formula, system, functional, remark, result
"slab model of the monoclinic Hf0.5Zr0.5O2 (110) surface (P21/c, free-standing, 8 cation layers)", "Hf and Zr in alternate planes, with 1 × (O replaced by NH) on each face per 38 Å² cell", r²SCAN+rVV10, not checked against measurements; sensitive to the arrangement of H, expansion (+) or contraction (−) of the 1–2 cation layer spacing relative to bulk (numbering starts at the face with the higher vacuum level) -15.1 %; expansion (+) or contraction (−) of the 2–3 cation layer spacing relative to bulk (numbering starts at the face with the higher vacuum level) 6.6 %; expansion (+) or contraction (−) of the 3–4 cation layer spacing relative to bulk (numbering starts at the face with the higher vacuum level) -4.7 %; expansion (+) or contraction (−) of the 4–5 cation layer spacing relative to bulk (numbering starts at the face with the higher vacuum level) 2.7 %; expansion (+) or contraction (−) of the 5–6 cation layer spacing relative to bulk (numbering starts at the face with the higher vacuum level) -4.8 %; expansion (+) or contraction (−) of the 6–7 cation layer spacing relative to bulk (numbering starts at the face with the higher vacuum level) 6.6 %
a free-standing (001) film of 4 cation layers cut from polar orthorhombic (Pca21) HfO2, "polar axis c, with 2 H2O taken up on each face per 26 Å² cell", r²SCAN+rVV10, not checked against measurements; it may have no barrier to the lower form; only metastable, relative change in interlayer spacing from the bulk value for cation layers 1 and 2 (layer 1 at the positive face of the polarisation) 2.2 %; relative change in interlayer spacing from the bulk value for cation layers 2 and 3 (layer 1 at the positive face of the polarisation) 0.3 %; relative change in interlayer spacing from the bulk value for cation layers 3 and 4 (layer 1 at the positive face of the polarisation) 7.3 %
Pbcn ZrO2 (100) slab in vacuum (6 cation layers), "indexed on a 5.0 × 5.6 × 5.2 Å cell, with 1 H2O taken up on each face per 29 Å² cell", r²SCAN+rVV10, not checked against measurements; the Pbcn crystal isn't quite a minimum, "interlayer relaxation between cation layers 1 and 2 relative to the bulk (numbered from the surface, averaged over both faces) -7.2 %; interlayer relaxation between cation layers 2 and 3 relative to the bulk (numbered from the surface, averaged over both faces) 3.4 %; interlayer relaxation between cation layers 3 and 4 relative to the bulk (numbered from the surface, averaged over both faces) -5.5 %"